ordered Bi₂Se₀.₅Te₂.₅ [C2/m, No. 12] by r²SCAN+SOC => calculated band-gap energy 0.00 eV